First-principles data

[r²SCAN+SOC] MgCu2Zn intermetallic [P4/mmm] (remark: doubtful): ⟨v_F⟩ = 12.17 10⁵ m/s
[r2SCAN] moncheite (platinum ditelluride), (0001)-plane biaxial strain: -2.4% (remark: doubtful): ⟨v_F⟩ = 4.483 10⁵ m/s, average in-plane normal stress (+ tensile, − compressive) = -3.053 GPa
[LAK] ScNb2Mg [P4/mmm]: ⟨v_F⟩ = 3.037 10⁵ m/s
[LDA] lanthanum gallium selenide La2GaSe [R-3m] (remark: doubtful): ⟨v_F⟩ = 3.639 10⁵ m/s